Computed values

Na5Li2P5O16 (C2/c, No. 15) / r²SCAN+rVV10 / volume: 12.3 Å³ per atom
Lu3H4Br2 (P-3m1) / r²SCAN+rVV10 / least plasma energy over polarisations: 0.44 eV / share of sunlight that a flat surface absorbs: 66 % / plasmonic quality −ε1/ε2 at 633 nm: 0.00 / reflectance at 633 nm: 37 % / share of daylight that a film 10 nm thick passes: 41 %